DFT results

| compound | symmetry | functional | result | expt. |
|---|---|---|---|---|
| monoclinic RbAgBiCl₆ | C2 | r2SCAN+rVV10 | largest on-site spin moment (sphere-integrated) 0.40 μB | - |
| EuGaSn | P63/mmc | DFT (r2SCAN) | largest on-site spin moment (sphere-integrated) 6.92 μB; total energy of the lowest non-AM ordering minus that of the lowest AM ordering -4.0 meV per magnetic atom | - |
| Cs2KPuO5 | Immm | r2SCAN+U | largest on-site spin moment (sphere-integrated) 1.15 μB | - |
| Yb2SiO4(CO3) | P-1 | DFT (r2SCAN) | largest on-site spin moment (sphere-integrated) 0.95 μB | - |
| triclinic VSe₂F₅ | P1̄ | r2SCAN+U+rVV10 | largest on-site spin moment (sphere-integrated) 0.75 μB | - |
| orthorhombic VCrB | Cmcm | DFT (r2SCAN) | largest on-site spin moment (sphere-integrated) 1.85 μB | - |
| monoclinic Ni₂RhIr₂ | C2/m | DFT (r2SCAN) | largest on-site spin moment (sphere-integrated) 0.22 μB | - |
| trigonal VCr₃Ga₂C₂ | P3m1 | DFT (r2SCAN) | largest on-site spin moment (sphere-integrated) 1.61 μB | - |
| dehydrated dioptase (CuSiO₃) | - | DFT (r2SCAN) | largest on-site spin moment (sphere-integrated) 0.67 μB | - |
| orthorhombic Rb₂MnO₃ | Cmcm | r2SCAN+U | largest on-site spin moment (sphere-integrated) 2.41 μB | - |
| monoclinic Y₂Fe₂Si₂B | C2/m | DFT (r2SCAN) | largest on-site spin moment (sphere-integrated) 1.15 μB | - |
| monoclinic Am₅As₂O₁₀Cl | C2/m | DFT (r2SCAN) | largest on-site spin moment (sphere-integrated) 5.49 μB | - |
| orthorhombic Mn₃CAs | Cmcm | DFT (r2SCAN) | largest on-site spin moment (sphere-integrated) 2.90 μB; total energy of the lowest non-AM ordering minus that of the lowest AM ordering -100 meV per magnetic atom | - |
| triclinic FeGeF₆ | P1̄ | r2SCAN+U | largest on-site spin moment (sphere-integrated) 3.50 μB | - |
| monoclinic K₃Na₂RhF₉ | C2/m | DFT (r2SCAN) | largest on-site spin moment (sphere-integrated) 0.58 μB | - |
| triclinic CuSeO₄ | P1̄ | r2SCAN+U | largest on-site spin moment (sphere-integrated) 0.73 μB | CuSeO4 (Pnma): ordered moment 0.9 μB (for Cu, 7.2 K) |
| orthorhombic FeZr₆N₄ | Cmcm | DFT (r2SCAN) | largest on-site spin moment (sphere-integrated) 1.70 μB | - |
| trigonal LiPdIrF₆ | P3̄1c | DFT (r2SCAN) | largest on-site spin moment (sphere-integrated) 1.35 μB; mean spin splitting ⟨ΔEs⟩ of the filled bands (topmost 1 eV) 0.011 eV; average spin splitting within 1 eV above the conduction band minimum 0.004 eV; total energy of the lowest non-AM ordering minus that of the lowest AM ordering 6.6 meV per magnetic atom | - |
| monoclinic MnPd₄Zn | C2/m | DFT (r2SCAN) | largest on-site spin moment (sphere-integrated) 4.08 μB | - |
| triclinic Cs₂Li₂CoO₄ | P1̄ | r2SCAN+U | largest on-site spin moment (sphere-integrated) 2.95 μB | - |
| NaGdMgWO6 | P21 | DFT (r2SCAN) | largest on-site spin moment (sphere-integrated) 6.86 μB; mean spin splitting ⟨ΔEs⟩ of the filled bands (topmost 1 eV) 0.015 eV; average spin splitting within 1 eV above the conduction band minimum 0.009 eV; total energy of the lowest non-AM ordering minus that of the lowest AM ordering 0.0 meV per magnetic atom | - |
| monoclinic La₃GaP | C2/m | r2SCAN+rVV10 | largest on-site spin moment (sphere-integrated) 0.20 μB | - |
| orthorhombic V₁₂NiSi₃ | Pmmm | DFT (r2SCAN) | largest on-site spin moment (sphere-integrated) 0.24 μB | - |
| orthorhombic Sc₂FeIrGa₄ | Amm2 | DFT (r2SCAN) | largest on-site spin moment (sphere-integrated) 2.54 μB | - |